{"compound": "VMoNbS6", "space_group": "Cm", "method": "r2SCAN+D3(BJ)", "density of states within about 0.2 eV of the Fermi level [states/eV per atom]": 0.355}
{"compound": "InZnNiTi", "space_group": "No. 216", "system": "(110) surface, 6.6 Å thick film", "method": "MVS", "density of states within about 0.2 eV of the Fermi level [states/eV per atom]": 0.743}
{"compound": "Sn2AuNi2", "space_group": "No. 156", "system": "(11-20) surface, 6.4 Å thick film", "method": "DFT (LDA)", "remark": "doubtful", "density of states within about 0.2 eV of the Fermi level [states/eV per atom]": 0.630}
{"compound": "BiPt2Y2", "space_group": "No. 127", "system": "(100) surface, 7.9 Å thick film", "method": "r2SCAN+SOC", "remark": "doubtful", "density of states within about 0.2 eV of the Fermi level [states/eV per atom]": 0.398}
{"compound": "BaPd2P4", "space_group": "I4/mmm", "system": "(100) surface, 10.2 Å film", "method": "rVV10", "density of states within about 0.2 eV of the Fermi level [states/eV per atom]": 0.228}
{"compound": "AgPd8Fe2", "space_group": "No. 12", "system": "(100) surface, 19.8 Å thick film", "method": "HSE12", "remark": "doubtful: the cells may be in different spin or electronic states, so their differences needn't come from the stated change", "density of states within about 0.2 eV of the Fermi level [states/eV per atom]": 0.295, "spin polarisation near the Fermi level [%]": -38.84}
{"compound": "Ta4CN", "space_group": "No. 12", "system": "(010) surface, 4.6 Å thick film", "method": "DFT-r2SCAN", "density of states within about 0.2 eV of the Fermi level [states/eV per atom]": 0.604}
{"compound": "Al2PdPt8", "space_group": "No. 12", "system": "(001) surface, 11.9 Å thick film", "method": "optB88-vdW", "density of states within about 0.2 eV of the Fermi level [states/eV per atom]": 0.833}